First-principles data

MnFeRhSi [F-43m] by RPA@PBEsol (remark: doubtful: it includes the strain energy of another functional's geometry) → energy of mixing from MnFe2Si and MnRh2Si in the Fm-3m structure 32.03 meV/atom